DFT results

compound & space group & method & smallest vertical gap relative to the band gap E$_g$, both from DD-r2SCANH [eV] \\
\hline
Cu$_3$NaS$_2$ & C2/m & DD-r2SCANH with spin-orbit coupling & 0.13 \\
Na2LiAuS2 & Ibam & DD-r2SCANH with spin-orbit coupling & 0.22 \\
PaInF$_6$ & Cmme & DD-r2SCANH with spin-orbit coupling & 0.00 \\
K2NaInF6 & Fm-3m & DD-r2SCANH with spin-orbit coupling & 0.00 \\
RbHgNbF6 & F-43m & DD-r2SCANH with spin-orbit coupling & 0.06 \\
MgH$_5$S$_3$O$_{11}$F$_3$ & P1 & DD-r2SCANH & 0.05 \\
SiTeS & R$\bar{3}$ & DD-r2SCANH with spin-orbit coupling & 0.12 \\
HgCl$_2$ & Pnma & DD-r2SCANH with spin-orbit coupling & 0.00 \\
SnLiF$_3$ & P6$_3$mc & DD-r2SCANH with spin-orbit coupling & 0.07 \\
SrLi$_4$As$_2$ & R$\bar{3}$m & DD-r2SCANH with spin-orbit coupling & 0.71 \\
Bi2GeO5 & Cmc21 & DD-r2SCANH with spin-orbit coupling & 0.17 \\
ZnCdMg$_4$N$_4$ & P4/mmm & DD-r2SCANH with spin-orbit coupling & 0.00 \\